Simulation summary

Q: What does DFT (LDA) give for B substituting for C in SiC (carborundum) [I4/mmm] (biaxial ε∥ = +2% on (001), doping level 1/16)?
A: The substitution energy is 0.92 eV.